First-principles data

Pb$_{2}$SSe(1 0 1) slab (No. 141), t$_{film}$ = 10.7 Å by LDA (remark: doubtful: it includes the strain energy of another functional's geometry) -> surface energy γ 0.39 J/m²
CaCl$_{2}$H (No. 2), substitutional Se impurity at the Cl site (SeCl) (site 1 of 2), on 1 of 20 sublattice sites by SCAN+rVV10 -> total spin moment per cell 1 Bohr magnetons, maximum atom-resolved spin moment 0.526 Bohr magnetons
CrS$_{3}$Th(0 0 1) slab (No. 62), t$_{film}$ = 5.8 Å by HSE06 (remark: not the ground state; doubtful: it includes the strain energy of another functional's geometry) -> surface energy γ 0.39 J/m²
Pd$_{3}$S$_{2}$ (No. 155) by MACE-MPA-0 (machine-learned potential) -> volume 17.4 Å³ per atom
Mo$_{2}$Nb$_{6}$Ta(1 0 0) slab (No. 12), t$_{film}$ = 9.7 Å by PET-OMat-S (machine-learned potential) -> surface energy γ 2.62 J/m²
Pd$_{3}$Pt(1 0 0) slab (No. 139), t$_{film}$ = 3.9 Å by PBEsol -> near-Fermi-level density of states (DOS, window half-width ≈ 0.2 eV) 2.007 states/eV per atom
Sc$_{3}$Si (No. 62) by HSE06 -> near-Fermi-level density of states (DOS, window half-width ≈ 0.4 eV) 0.777 states/eV per atom
Mg3Zn3S4Te2 (P3m1) by HSE06 -> calculated largest eigenvalue gap in the neighborhood of the Fermi level 1.113 eV, calculated HOMO-LUMO energy gap ΔE$_{HL}$ 1.113 eV
GaPtRh$_{6}$ (No. 12), neutral Ga-on-Rh antisite (GaRh) (next to 2 Ga, 2 Pt and 8 Rh), calculated in a cell of 32 atoms by HISS -> near-Fermi-level density of states (DOS, window half-width ≈ 0.4 eV) 0.632 states/eV per atom
AsClSe (No. 156), 2D sheet, 3L by rev-vdW-DF2 -> calculated band gap 0.00 eV
BeCd$_{2}$S$_{4}$Zn (No. 160) by PBEsol -> ε(0) 9.7
La8Ge3Se5 (R-3m), neutral Se vacancy (site 2 of 3), 32-atom cell, from the pure elements by r²SCAN -> E$_{f}$ 5.38 eV